Simulation summary

With transition-state theory on r2SCAN+rVV10, we obtain for dicarbonyl(methylcyclopentadienyl)(nitrosyl)molybdenum adsorbed on a full inhibitor layer of aniline (bound by aniline + OH* → C6H6N* + H2O; 4.5 per nm²) on amorphous Al₂O₃ with 7.2 OH/nm² (A = 1.11 nm², P = 10 Pa) (remark: not checked against measurements; one patch of a glass that a learned potential made; the slab has a lower form; with estimated vibrations) a log10 of the equilibrium site occupancy (fraction of sites) by the intact molecule at 250 °C, neglecting reactions of -9.1. With transition-state theory on ωB97M-V//r2SCAN+rVV10, we obtain for HfCl4 adsorbed on a full inhibitor layer of dichlorodimethylsilane (bound by SiMe2Cl2 + H* → SiC2H6Cl* + HCl; 2.8 per nm²), less one molecule per cell, on amorphous SiO2 with 4.1 OH per nm² (1.45 nm² cell, gas at 10 Pa) (remark: not checked against measurements; one patch of a glass that a learned potential made; the slab has a lower form; with estimated vibrations) a log10 of the equilibrium site occupancy (fraction of sites) by the intact molecule at 250 °C, neglecting reactions of -3.8. With transition-state theory on r2SCAN+rVV10, we obtain for Mo(CO)6 adsorbed on a full inhibitor layer of iodoethane (bound by EtI → C2H4* + I* + ½ H2; 2.7 per nm²), less one molecule per cell, on pristine W(110) (A = 1.48 nm², P = 10 Pa) (remark: not checked against measurements; the reference layer relaxed to a lower form; with estimated vibrations) a log10 of the equilibrium site occupancy (fraction of sites) by the intact molecule at 250 °C, neglecting reactions of -8.9. With transition-state theory on rev-vdW-DF2//r2SCAN+rVV10, we obtain for SiHCl3 adsorbed on a-Si₃N₄ surface bearing 4.3 NH₂ groups and 4.3 NH groups per nm² (A = 1.16 nm², P = 10 Pa) (remark: not checked against measurements; includes a surface proton's move; one patch of a glass that a learned potential made; the slab has a lower form) a log10 of the equilibrium site occupancy (fraction of sites) by the intact molecule at 250 °C, neglecting reactions of -6.6. With transition-state theory on rev-vdW-DF2//r2SCAN+rVV10, we obtain for Mo(C6H6)2 adsorbed on a full inhibitor layer of butanethiol (bound by BuSH → C4H9S* + ½ H2; 5.9 per nm²), less one molecule per cell, on bare Mo(110) (1.54 nm² cell, gas at 10 Pa) (remark: not checked against measurements; a structure isn't fully relaxed; with estimated vibrations) a log10 of the equilibrium site occupancy (fraction of sites) by the intact molecule at 250 °C, neglecting reactions of -8.3. Calculations on tetrakis(dimethylamido)hafnium adsorbed on a full inhibitor layer of 1,3-dimethylimidazol-2-ylidene (bound by IMe → C5H7N2* + ½ H2; 3.8 per nm²) on pristine Ru(0001) (A = 1.57 nm², P = 10 Pa) with transition-state theory on optB88-vdW//r2SCAN+rVV10 (remark: not checked against measurements; with estimated vibrations) yield a log10 of the equilibrium site occupancy (fraction of sites) by the intact molecule at 250 °C, neglecting reactions of -7.7. Calculations on MoOCl4 adsorbed on a full inhibitor layer of butylphosphonic acid (bound by BuPO3H2 → PC4H10O3* + ½ H2; 5.6 per nm²), less one molecule per cell, on clean TiN(100) surface (A = 1.78 nm², P = 10 Pa) with transition-state theory on optB88-vdW//r2SCAN+rVV10 (remark: not checked against measurements; each molecule is taken to wait as the bound ion; the adsorbed precursor is ionized, so this holds only at about one per cell; with estimated vibrations) yield a log10 of the equilibrium site occupancy (fraction of sites) by the intact molecule at 400 °C, neglecting reactions of -0.4. With transition-state theory on optB88-vdW//r2SCAN+rVV10, we obtain for bis(ethylcyclopentadienyl)ruthenium adsorbed on a full inhibitor layer of butanethiol (bound by BuSH + OH* → C4H9S* + H2O; 3.3 per nm²) on amorphous HfO2 with 6.7 OH per nm² (1.19 nm² cell, gas at 10 Pa) (remark: not checked against measurements; one patch of a glass that a learned potential made; with estimated vibrations) a log10 of the equilibrium site occupancy (fraction of sites) by the intact molecule at 250 °C, neglecting reactions of -5.3.